Computed values

The etch step CH3Cl(g) → CH3 (on 1 O) + Cl (on 1 Al), with the surface's O-Al and O-Al formed (CH3Cl breaking its C-Cl bond) on α-Al<sub>2</sub>O<sub>3</sub> (0001), clean surface (1.37 nm² surface cell) was studied in r2SCAN+rVV10, where its Cl-C distance at the transition state (a bond that the reaction breaks) equals 2.37 Å and its lower bound on the transition state's imaginary frequency equals 480 cm-1.